Within r2SCAN+rVV10, monoclinic PbO in C2/c is found to have a calculated band gap of 2.34 eV. Experimentally, PbO (phase not stated) has a band gap of 2.8 eV.

rhombohedral CaGa2As2O7 in R32 was studied in HSE06, where its calculated band gap equals 5.33 eV.

α-LuAlB4 was studied in r2SCAN, where its calculated band gap equals 0.00 eV.

Within r2SCAN+D4, tetragonal CICl4 in I4/mmm is found to have a calculated band gap of 2.05 eV.